Simulation summary

| Crystal | Space group | Functional | Result |
|---|---|---|---|
| V2NiGa | P4/mmm | DFT (r2SCAN) | electrons per atom (filled shells, Ga 4p) 2.7; band centre from the Fermi level (filled shells, Ga 4p) -3.30 eV |
| Sr3Ni2Sn4 | C2/m | DFT (r2SCAN) | states at the Fermi level per eV per atom of its element (Sr 4d) 0.44; states at the Fermi level per eV per atom of its element (Ni 3d) 0.64; states at the Fermi level per eV per atom of its element (Sn 5s) 0.046; states at the Fermi level per eV per atom of its element (Sn 5p) 0.45 |
| RbAgPu2S4 | Cmcm | r2SCAN+rVV10 | electron mass (along a) 2.8 m_e; electron mass (along c) 7.2 m_e; electron mass (along b) 8.0 m_e |
| Sc5TiP6 | C2/m | DFT (r2SCAN) | resistivity times mean free path along worst axis 28.6 ×10⁻¹⁶ Ω m² |
| Mg3Pd12Pt | P4/mmm | DFT (r2SCAN) | reflectance (450 nm) 60 %; reflectance (550 nm) 62 %; reflectance (633 nm) 68 %; reflectance (650 nm) 70 % |
| Rh5Sb | Cmmm | DFT (r2SCAN) | formation energy -0.13 eV/atom |
| TaNb2Tc3 | P4/mmm | DFT (r2SCAN) | reflectance (450 nm) 57 %; reflectance (550 nm) 63 %; reflectance (633 nm) 66 %; reflectance (650 nm) 66 % |
| Ca2RhPtSn4 | Amm2 | DFT (r2SCAN) | elastic constant (C44) 32.8 GPa; elastic constant (C55) 33.4 GPa; elastic constant (C66) 63.9 GPa |
| Cu2PtBr5 | P1 | r2SCAN+rVV10 | formation energy -0.31 eV/atom |
| La2PdP2 | P63/mmc | DFT (r2SCAN) | mean Bader basin volume (La) 21.8 Å³; mean Bader basin volume (Pd) 20.1 Å³; mean Bader basin volume (P) 27.8 Å³ |
| RbNbB2O6 | Pmn2_1 | hybrid DFT (HSE06) | calculated least direct gap 5.09 eV; calculated band gap with spin-orbit coupling 4.84 eV |
| Li2CaPuO6 | R-3 | DFT (r2SCAN) | energy above hull 134 meV/atom; cohesive energy 4.90 eV/atom; density 5.17 g/cm³; formation energy with spin-orbit coupling -2.430 eV/atom |